Calculated properties

We ran r2SCAN on CsO (cesium peroxide) [Fm-3m] (under an applied pressure of 1 GPa) and found that its density of states within about 0.2 eV of the Fermi level is 2.307 states/eV per atom and its mean Fermi velocity is 2.241 10⁵ m/s.
When gamma-CuTi [P4/nmm] (+0.8% [100] uniaxial strain) is calculated with AM05, the density of states within about 0.2 eV of the Fermi level is 0.627 states/eV per atom and the mean Fermi velocity is 3.757 10⁵ m/s.
We ran LDA on AlNPSb [P3m1] and found that its density of states within about 0.2 eV of the Fermi level is 0.277 states/eV per atom.
When N4TaTi2W [P3m1] (-1.5% (0001) biaxial strain) is calculated with PBE, the density of states within about 0.2 eV of the Fermi level is 0.390 states/eV per atom.
When CuLaS4Y [I4mm] is calculated with PBEsol, the density of states within about 0.2 eV of the Fermi level is 0.156 states/eV per atom.
We ran PBE on CrNbSe4 [P-6m2] (remark: doubtful) and found that its density of states within about 0.2 eV of the Fermi level is 0.482 states/eV per atom.
We ran r2SCAN on PtAg3 [Pm-3m] and found that its density of states within about 0.2 eV of the Fermi level is 0.287 states/eV per atom, its mean Fermi velocity is 9.810 10⁵ m/s, its shear modulus (Hill average) is 36.71 GPa, its Young's modulus (Hill average) is 101.1 GPa, its elastic constant C11 is 163.5 GPa and its elastic constant C12 is 123.0 GPa.
When Ag2AuBi2 [Cmce] (under an applied pressure of 0.5 GPa) is calculated with r2SCAN, the density of states within about 0.2 eV of the Fermi level is 0.414 states/eV per atom.
We ran PBE+D3(BJ) on AlBNSb [Pmm2] (under an applied pressure of 1.5 GPa) and found that its density of states within about 0.2 eV of the Fermi level is 0.239 states/eV per atom.
When Cr3Si-type Nb3Sb (+2% (111) biaxial strain) is calculated with r2SCAN+rVV10, the density of states within about 0.2 eV of the Fermi level is 0.516 states/eV per atom.
When AuCoGe2Mn2 [P-6m2] is calculated with r2SCAN (remark: not the ground state), the density of states within about 0.2 eV of the Fermi level is 0.527 states/eV per atom, the spin polarisation near the Fermi level is -30.78 % and the largest spin moment on one atom is 3.699 μB.
We ran LDA on Pt2Pd2GeSi3 [Pm] and found that its density of states within about 0.2 eV of the Fermi level is 0.244 states/eV per atom.